Calculated properties

With DFT-LDA, we obtain for Ga6Al2TeSe7 (P3m1, #156) an electron effective mass of 0.12 m0.
With DFT-LDA, we obtain for GaAl2As3 (Imm2, #44) (uniaxial strain ∥ [100]: -1.2%) (remark: doubtful) an electron effective mass of 0.32 m0.
Calculations on ScInCd2Al2O8 (Pm) (at 3 GPa) with DFT (r2SCAN) yield an electron effective mass of 0.35 m0.
With DFT (PBE), we obtain for Al3In2P3Sb2 (Cm, #8) an electron effective mass of 0.09 m0.
With DFT (PBE), we obtain for Cu4ClI3 (Cm, #8) (strained +3.6% in shear between [001] and [010]) an electron effective mass of 0.16 m0.
With DFT-LDA, we obtain for Zr2TiGeO8 (Cm, #8) ((010)-plane biaxial strain: -1.2%) (remark: doubtful) an electron effective mass of 7.98 m0.
With DFT (r2SCAN), we obtain for Al2AsSb (R3m, #160) an electron effective mass of 0.13 m0.
Calculations on elpasolite Cs2NaInCl6 ((001)-plane biaxial strain: +0.8%) with DFT (PBEsol) yield an electron effective mass of 0.42 m0.
Calculations on sodalite-type Cd4Al6O12S with DFT (PBE) yield an electron effective mass of 0.38 m0.
Calculations on β-Ge3N4 with rSCAN yield an electron effective mass of 0.26 m0.
Calculations on Mg2HgZnTe4 (R3m, #160) with DFT-LDA yield an electron effective mass of 0.08 m0.
With DFT (PBEsol), we obtain for CaMg2Bi2 (P-3m1, #164) ((0001)-plane biaxial strain: +1%) an electron effective mass of 0.04 m0.